First-principles data

amorphous WO3 with 4.1 OH per nm² (a model of tungsten's native oxide), (dimethylamino)trimethylsilane adsorbed, 1.46 nm² cell by r2SCAN+rVV10 (remark: not checked against measurements; one patch of a glass that a learned potential made) -> molecular ΔE_ads (negative for binding) -0.90 eV